tetragonal In2LaO6Y (space group P4/mmm) / SCAN / average electron effective mass: 0.68 m₀